Relaxed structures from a DFT study of Si2H6 adsorbed on Co/Si-terminated CoSi(100) precovered with 1.9 (EtCp) per nm²

They can include metastable forms and reference structures, such as a clean host or a free molecule. Learned potentials proposed many of the starting structures, and made any amorphous part.

A slab (C21Co64H33Si66), relaxed in rev-vdW-DF2 with the first 64 atoms held:
184
Lattice="12.4992 0 0 0 12.4992 0 0 0 30" pbc="T T F"
Co 0 2.219 6
Co 6.25 2.219 6
Co 3.125 5.344 6
Co 9.374 5.344 6
Co 0 8.469 6
Co 6.25 8.469 6
Co 3.125 11.594 6
Co 9.374 11.594 6
Si 0.983 0 6.055
Si 7.232 0 6.055
Si 4.107 3.125 6.055
Si 10.357 3.125 6.055
Si 0.983 6.25 6.055
Si 7.232 6.25 6.055
Si 4.107 9.374 6.055
Si 10.357 9.374 6.055
Si 4.687 0.58 6.874
Si 10.937 0.58 6.874
Co 2.468 1.562 6.929
Co 8.718 1.562 6.929
Si 1.562 3.704 6.874
Si 7.812 3.704 6.874
Co 5.593 4.687 6.929
Co 11.842 4.687 6.929
Si 4.687 6.829 6.874
Si 10.937 6.829 6.874
Co 2.468 7.812 6.929
Co 8.718 7.812 6.929
Si 1.562 9.954 6.874
Si 7.812 9.954 6.874
Co 5.593 10.937 6.929
Co 11.842 10.937 6.929
Co 4.687 2.468 8.21
Co 10.937 2.468 8.21
Co 1.562 5.593 8.21
Co 7.812 5.593 8.21
Co 4.687 8.718 8.21
Co 10.937 8.718 8.21
Co 1.562 11.842 8.21
Co 7.812 11.842 8.21
Si 0.58 1.562 8.264
Si 6.829 1.562 8.264
Si 3.704 4.687 8.264
Si 9.954 4.687 8.264
Si 0.58 7.812 8.264
Si 6.829 7.812 8.264
Si 3.704 10.937 8.264
Si 9.954 10.937 8.264
Co 5.344 0 9.139
Co 11.594 0 9.139
Si 3.125 0.983 9.084
Si 9.374 0.983 9.084
Co 2.219 3.125 9.139
Co 8.469 3.125 9.139
Si 0 4.107 9.084
Si 6.25 4.107 9.084
Co 5.344 6.25 9.139
Co 11.594 6.25 9.139
Si 3.125 7.232 9.084
Si 9.374 7.232 9.084
Co 2.219 9.374 9.139
Co 8.469 9.374 9.139
Si 0 10.357 9.084
Si 6.25 10.357 9.084
Co 0.019 2.235 10.427
Co 6.259 2.232 10.424
Co 3.153 5.346 10.422
Co 9.395 5.348 10.42
Co 0.01 8.461 10.418
Co 6.263 8.463 10.419
Co 3.139 11.606 10.423
Co 9.388 11.591 10.417
Si 0.983 0.011 10.484
Si 7.235 0.003 10.483
Si 4.108 3.125 10.509
Si 10.364 3.13 10.497
Si 0.991 6.254 10.484
Si 7.232 6.251 10.493
Si 4.104 9.359 10.483
Si 10.354 9.357 10.49
Si 4.705 0.562 11.304
Si 10.945 0.574 11.295
Co 8.739 1.533 11.299
Si 1.604 3.69 11.33
Si 7.828 3.687 11.297
Co 11.86 4.69 11.338
Si 4.7 6.795 11.349
Si 10.952 6.804 11.346
Co 2.467 7.787 11.323
Co 8.72 7.779 11.328
Si 1.558 9.945 11.287
Si 7.82 9.945 11.286
Co 5.601 10.904 11.299
Co 11.845 10.909 11.291
Co 2.477 1.549 11.371
Co 5.604 4.674 11.362
Co 4.707 2.433 12.62
Co 10.997 2.491 12.62
Co 1.631 5.615 12.582
Co 7.876 5.593 12.592
Co 4.697 8.695 12.577
Co 10.946 8.694 12.592
Co 1.588 11.861 12.574
Co 7.869 11.873 12.588
Si 0.616 1.54 12.823
Si 6.856 1.536 12.848
Si 9.989 4.685 12.837
Si 3.721 10.922 12.814
Si 9.987 10.915 12.826
Si 3.727 4.652 12.867
Si 0.586 7.781 12.868
Si 6.838 7.773 12.857
Co 8.48 3.056 13.393
Si 0.125 4.054 13.436
Co 2.184 9.364 13.375
Co 8.445 9.36 13.375
Si 0.068 10.301 13.43
Si 6.34 10.273 13.421
Co 5.399 12.386 13.4
Co 11.587 12.442 13.392
Si 9.479 0.936 13.454
Si 6.373 4.013 13.472
Si 3.225 0.834 13.571
Co 2.213 3.055 13.572
Co 5.409 6.11 13.553
Co 11.66 6.11 13.567
Si 3.15 7.216 13.572
Si 9.399 7.201 13.587
H 5.458 0.03 15.276
H 8.829 9.606 15.324
C 1.859 2.039 15.431
C 10.722 5.909 15.437
C 4.496 6.03 15.444
H 2.434 9.608 15.358
C 2.773 0.854 15.518
H 0.781 1.943 15.566
C 5.693 6.76 15.644
C 9.581 6.882 15.553
C 3.357 6.997 15.55
H 10.589 4.849 15.653
H 4.37 4.977 15.653
C 11.915 6.644 15.668
C 2.618 3.179 15.794
H 2.366 12.377 15.804
H 0.379 6.19 15.902
H 6.658 6.306 15.865
H 2.192 4.15 16.044
H 8.639 6.532 15.992
H 2.417 6.666 16.007
C 5.332 8.124 15.994
C 3.968 8.261 15.996
H 10.883 10.89 16.02
C 4.014 1.357 16.125
H 6.781 2.016 16.106
C 11.547 7.996 16.059
C 10.182 8.129 16.061
H 3.826 10.39 16.138
C 3.927 2.724 16.225
H 6.046 8.926 16.191
C 3.175 9.504 16.207
C 5.222 0.511 16.295
H 12.261 8.788 16.284
C 9.366 9.351 16.295
H 4.74 3.365 16.565
C 6.478 1.209 16.792
C 10.124 10.586 16.761
H 7.316 0.5 16.861
H 9.441 11.436 16.901
H 4.994 12.122 16.912
H 8.534 9.118 16.985
C 2.371 9.526 17.512
H 1.731 8.636 17.602
H 1.726 10.417 17.563
H 10.636 10.395 17.717
H 6.315 1.646 17.789
H 3.047 9.542 18.38
H 12.413 10.166 19.626
Si 12.341 9.943 21.102
H 9.167 9.717 21.215
H 0.131 8.505 21.376
H 9.947 11.973 21.636
H 0.896 10.775 21.756
Si 10.217 10.528 21.9
H 10.123 10.287 23.37
